With r2SCAN+rVV10 shifted to the HSE06 gap, we obtain for monoclinic Cl2PtSe2 in C2/m a refractive index at long wavelengths of 3.20, an electronic permittivity of 10.2, a refractive index at 589 nm of 4.59, a birefringence at long wavelengths of 0.848, a birefringence at 589 nm of 2.312 and an onset of direct absorption at 1 per μm of 1.76 eV. With r2SCAN+rVV10 shifted to the HSE06 gap, we obtain for monoclinic PaSe4Y in C2/m a refractive index at long wavelengths of 2.57, an electronic permittivity of 6.62, a refractive index at 589 nm of 2.87, a birefringence at long wavelengths of 0.346, a birefringence at 589 nm of 0.520 and an onset of direct absorption at 1 per μm of 2.27 eV. With r2SCAN+rVV10 shifted to the HSE06 gap, we obtain for hexagonal barium telluride in P63/mmc a refractive index at long wavelengths of 2.35, an electronic permittivity of 5.54, a refractive index at 589 nm of 2.60, a birefringence at long wavelengths of 0.154, a birefringence at 589 nm of 0.353 and an onset of direct absorption at 1 per μm of 2.35 eV. Experimentally, BaTe (Fm-3m) has a refractive index of 2.44 (at 589 nm). Experimentally, BaTe (rock-salt, Fm-3m) has an electronic permittivity of 5.66. With r2SCAN shifted to the HSE06 gap, we obtain for monoclinic tricalcium uranate in P21/c a refractive index at long wavelengths of 1.93, an electronic permittivity of 3.72, a refractive index at 589 nm of 1.97, a birefringence at long wavelengths of 0.029, a birefringence at 589 nm of 0.029 and a Abbe number of 34. With r2SCAN shifted to the HSE06 gap, we obtain for Fr2PbO3 in Cmcm a refractive index at long wavelengths of 1.99, an electronic permittivity of 3.96, a refractive index at 589 nm of 2.09, a birefringence at long wavelengths of 0.030, a birefringence at 589 nm of 0.045 and an onset of direct absorption at 1 per μm of 2.74 eV. Calculations on orthorhombic niobium oxytrifluoride in Cmcm with r2SCAN+rVV10 shifted to the HSE06 gap yield a refractive index at long wavelengths of 1.85, an electronic permittivity of 3.43, a refractive index at 589 nm of 1.90, a birefringence at long wavelengths of 0.139, a birefringence at 589 nm of 0.178 and a Abbe number of 25. With r2SCAN+rVV10 shifted to the HSE06 gap, we obtain for rhombohedral BiLuTe3 in R3m a refractive index at long wavelengths of 3.75, an electronic permittivity of 14.1, a refractive index at 589 nm of 4.56, a birefringence at long wavelengths of 0.127, a birefringence at 589 nm of 0.267 and an onset of direct absorption at 1 per μm of 1.42 eV. With r2SCAN+rVV10 shifted to the HSE06 gap, we obtain for tetragonal Ag3PSe4 in I-42m a refractive index at long wavelengths of 2.86, an electronic permittivity of 8.16, a refractive index at 589 nm of 3.40, a birefringence at long wavelengths of 0.001, a birefringence at 589 nm of 0.061 and an onset of direct absorption at 1 per μm of 1.42 eV. With r2SCAN+rVV10 shifted to the HSE06 gap, we obtain for monoclinic BaGeSe2 in C2/c a refractive index at long wavelengths of 2.65, an electronic permittivity of 7.03, a refractive index at 589 nm of 3.02, a birefringence at long wavelengths of 0.308, a birefringence at 589 nm of 0.359 and an onset of direct absorption at 1 per μm of 2.27 eV. With r2SCAN+rVV10 shifted to the HSE06 gap, we obtain for Rb2MgPaSe4 in P2/m a refractive index at long wavelengths of 2.17, an electronic permittivity of 4.71, a refractive index at 589 nm of 2.29, a birefringence at long wavelengths of 0.104, a birefringence at 589 nm of 0.169 and an onset of direct absorption at 1 per μm of 2.49 eV. Calculations on LaAcNb2O8 in I-4 with r2SCAN shifted to the HSE06 gap yield a refractive index at long wavelengths of 2.03, an electronic permittivity of 4.12, a refractive index at 589 nm of 2.07, a birefringence at long wavelengths of 0.053, a birefringence at 589 nm of 0.057 and a Abbe number of 39. With r2SCAN shifted to the HSE06 gap, we obtain for monoclinic As2CaHfO8 in C2/m a refractive index at long wavelengths of 1.75, an electronic permittivity of 3.06, a refractive index at 589 nm of 1.77, a birefringence at long wavelengths of 0.044, a birefringence at 589 nm of 0.045 and a Abbe number of 52. Calculations on rhombohedral AsMgNTh in R-3m with r2SCAN shifted to the HSE06 gap yield a refractive index at long wavelengths of 2.83, an electronic permittivity of 8.02, a refractive index at 589 nm of 3.11, a birefringence at long wavelengths of 0.181, a birefringence at 589 nm of 0.309 and an onset of direct absorption at 1 per μm of 2.19 eV. With r2SCAN+U shifted to the HSE06 gap, we obtain for rhombohedral Ba6Ni5O15 in R32 a refractive index at long wavelengths of 2.32, an electronic permittivity of 5.38, a refractive index at 589 nm of 2.50, a birefringence at long wavelengths of 0.198, a birefringence at 589 nm of 0.274 and an onset of direct absorption at 1 per μm of 2.61 eV. Calculations on triclinic AgCs2F12Fe3 in P-1 with r2SCAN+U shifted to the HSE06 gap yield a refractive index at long wavelengths of 1.56, an electronic permittivity of 2.44, a refractive index at 589 nm of 1.59, a birefringence at long wavelengths of 0.081, a birefringence at 589 nm of 0.108 and a Abbe number of 20. Calculations on orthorhombic BiGa2O8Ru in Cmmm with r2SCAN shifted to the HSE06 gap yield a refractive index at long wavelengths of 2.77, an electronic permittivity of 7.68, a refractive index at 589 nm of 3.24, a birefringence at long wavelengths of 0.634, a birefringence at 589 nm of 0.749 and an onset of direct absorption at 1 per μm of 1.44 eV. Calculations on Rb4K3O2I3 in Immm with r2SCAN+rVV10 shifted to the HSE06 gap yield a refractive index at long wavelengths of 1.71, an electronic permittivity of 2.94, a refractive index at 589 nm of 1.79, a birefringence at long wavelengths of 0.025, a birefringence at 589 nm of 0.053 and an onset of direct absorption at 1 per μm of 2.43 eV. With r2SCAN shifted to the HSE06 gap + SOC, we obtain for monoclinic Br2ClI3Rb6 in C2/m a refractive index at long wavelengths of 1.65, an electronic permittivity of 2.73, a refractive index at 589 nm of 1.68, a birefringence at long wavelengths of 0.005, a birefringence at 589 nm of 0.005 and a Abbe number of 31. Calculations on Ce2CdZnAs2O2 in P-4m2 with r2SCAN shifted to the HSE06 gap yield a refractive index at long wavelengths of 2.91, an electronic permittivity of 8.49, a refractive index at 589 nm of 3.44, a birefringence at long wavelengths of 0.022, a birefringence at 589 nm of 0.036 and an onset of direct absorption at 1 per μm of 1.96 eV. Calculations on triclinic CeHf7O16 in P-1 with r2SCAN shifted to the HSE06 gap yield a refractive index at long wavelengths of 2.08, an electronic permittivity of 4.32, a refractive index at 589 nm of 2.12, a birefringence at long wavelengths of 0.065, a birefringence at 589 nm of 0.070 and a Abbe number of 36. With r2SCAN+rVV10 shifted to the HSE06 gap, we obtain for monoclinic PaS4Tm in P2/m a refractive index at long wavelengths of 2.45, an electronic permittivity of 5.99, a refractive index at 589 nm of 2.64, a birefringence at long wavelengths of 0.291, a birefringence at 589 nm of 0.352 and an onset of direct absorption at 1 per μm of 2.73 eV. With r2SCAN+rVV10 shifted to the HSE06 gap, we obtain for monoclinic Cu3Ga3Se2Te4 in Cc a refractive index at long wavelengths of 3.13, an electronic permittivity of 9.82, a refractive index at 589 nm of 3.77, a birefringence at long wavelengths of 0.016, a birefringence at 589 nm of 0.118 and an onset of direct absorption at 1 per μm of 1.20 eV. With r2SCAN shifted to the HSE06 gap, we obtain for tetragonal AgCs2F7Mg2 in I4/mmm a refractive index at long wavelengths of 1.53, an electronic permittivity of 2.35, a refractive index at 589 nm of 1.54, a birefringence at long wavelengths of 0.002, a birefringence at 589 nm of 0.002 and a Abbe number of 81. With r2SCAN shifted to the HSE06 gap, we obtain for monoclinic FeH6U in C2/m a refractive index at long wavelengths of 2.80, an electronic permittivity of 7.84, a refractive index at 589 nm of 3.03, a birefringence at long wavelengths of 0.138, a birefringence at 589 nm of 0.170 and an onset of direct absorption at 1 per μm of 2.47 eV.